Task: estimate the DD-RSH-CAM result for interstitial K in 3C-SiC (F-43m) (remark: a lower state may be missing; this method missed its lab check on levels).
Answer: 0–0 transition energy for hole capture starting from charge state 0 2.13 eV, relaxation energy for hole capture in charge state 0 0.20 eV, average vibrational quantum for hole capture by a center of charge 0 87 meV, Huang–Rhys factor (lower bound) for hole capture in the 0 charge state 2.3, classical hole capture barrier from the configuration coordinate diagram (initial charge 0) 4.73 eV and free-to-bound emission peak (radiative hole capture, initial q = 0) 1.94 eV

Task: estimate the DFT-r2SCAN result for the Cl-Si pair (Cl_O–Si_Al) in α-aluminum oxide (charge 0, atom: Cl with 3 Al at 2.12 to 2.21 Å and 5 O at 2.64 to 2.70 Å, part of the defect).
Answer: net Bader charge on Cl in the ground state -0.87 e

Q: What does HSE06 on r2SCAN+rVV10 geometries give for a freestanding (101)-oriented HfO2 thin film 8 cation layers thick, cut from the ferroelectric orthorhombic Pca2_1 phase (slab at -3% equibiaxial strain, polar axis along [001], coverage of 1 OH⁻ (positive face) and 1 H⁺ (negative face) per 34 Å²) (remark: not checked against measurements)?
A: The surface formation energy (mean of both faces, relative to the equally strained crystal and free H2O at 0 K) is 1.1 J m⁻², the energy relative to the bulk monoclinic (P21/c) phase without strain and free H2O at 0 K is 461.4 meV per cation and the ΔE_bulk of the parent crystal at the same strain vs. the strain-free m-phase (P21/c) is 160.3 meV per cation.

Task: estimate the transition-state theory with Eckart tunneling on ωB97M-V//ωB97X-D3(BJ) result for the reaction of MoO2Cl2 with HCOOH to form MoO2(HCOO)Cl and HCl in the gas phase (remark: this method missed its lab check on rates).
Answer: log₁₀ reaction probability per collision (100 °C, high-pressure limit) -9.1, log₁₀ reaction probability per collision (200 °C, high-pressure limit) -8.4, log₁₀ reaction probability per collision (300 °C, high-pressure limit) -7.8 and log₁₀ reaction probability per collision (400 °C, high-pressure limit) -7.4